First-principles data

Compound  Space group  Case  Method  D(E) averaged from about 0.2 eV below to about 0.2 eV above E_F [states/eV per atom]
Ga2PSb  P4/mmm  on the lattice of In2PSb  revPBE  0.670